Calculated properties

Sc-Ta-Ru compound ScTaRu₂ in No. 225; DFT-r2SCAN; crystallographic density D_x: 11.23 g cm⁻³; energy relative to the most stable decomposition products: -58 meV/atom; E_coh per atom: 6.80 eV per atom; electronic density of states at the Fermi level N(E_F): 0.10 per eV per atom
Ga2GeTe in I-42d; r2SCAN+rVV10; dn_avg/dP: -37.07 10⁻³ per GPa; max. stress optical coefficient (SOC): 24.94 per TPa; max. AOFM for longitudinal acoustic waves: 88.52 10⁻¹⁵ s³/kg; maximum Brillouin figure of merit n⁷p²/(ρv): 2077 10⁻⁹ m² s/kg
lithium samarium gallium oxide LiSm₂GaO in No. 123, (1 0 1) face; r2SCAN+rVV10; WF: 3.05 eV
LaPN₂ in No. 15; DFT-HSE06; theoretical bandgap: 1.82 eV